Fr3KBrCl3 [Amm2]; r2SCAN; absorption edge at α = 10 μm⁻¹ 5.761 eV; reflectivity at 589 nm 5.932 %; refractive index at 589 nm 1.644; absorption index k at 589 nm 0.000; refractive index at 193 nm 1.999; absorption index k at 193 nm 0.289
CoNiSi2 [P21]; WC (remark: doubtful: it includes the strain energy of another functional's geometry); ΔH_f -0.59 eV/atom
Ti2Mn2Co2GaAl [P-4m2]; PBEsol (remark: without LO-TO splitting); highest-frequency Γ mode without LO–TO splitting 365 cm⁻¹
TaPtCu2 [Pmmn]; SevenNet-l3i5 (machine-learned potential); ΔH_f -0.31 eV/atom
Nb2Ta2S7Te [Pm]; r2SCAN+D3(BJ); DOS within ~0.4 eV of E_F 0.600 states/eV per atom; polycrystalline shear modulus in the Voigt-Reuss-Hill approximation 23.97 GPa; Hill Young's modulus E_H 61.46 GPa; Poisson's ratio from the Hill-averaged bulk and shear moduli 0.282
WAl5 [R32], -1% isotropic strain within the (10-10) plane; OFR2; DOS within ~0.2 eV of E_F 0.256 states/eV per atom; total energy per atom referenced to zero strain 3.118 meV/atom; half-trace of the in-plane stress tensor (compression negative) -3.102 GPa
Sn2Te [Cmcm]; HSE06; DOS within ~0.2 eV of E_F 0.370 states/eV per atom
Li3SeH [Pm-3m], +1% biaxial strain in the (111) plane; PET-OMat-S+D3(BJ) (machine-learned potential); volume 11.4 Å³/atom